With PBEsol, we obtain for alpha-zirconium (external pressure of 6 GPa) (remark: doubtful) a λ of 0.799. Experiment gives Zr (hcp, P63/mmc) at ambient pressure an electron–phonon coupling constant of 0.41. Calculations on LaLuV2O8 (I-4m2, tetragonal) with PET-OMAD-S (machine-learned potential) yield a bulk modulus B0 of 98 GPa.